Computed values

With r²SCAN+rVV10//rev-vdW-DF2, we obtain for the reaction CH3CH(CH3)NCHCO* → CH3CH(CH3)NCH* + CO* on Ni(111) (remark: not checked against measurements) a reaction energy (each species adsorbed separately) of -0.85 eV.
Calculations on H loss from cyclo[CH₂CH₂CH₂CHCH]* to the surface, giving cyclo[CH₂CH₂CHCHCH]* + H*, on Al/Ir-terminated IrAl(110) with r²SCAN+rVV10//rev-vdW-DF2 (remark: not checked against measurements) yield a reaction energy (each species adsorbed separately) of -0.12 eV.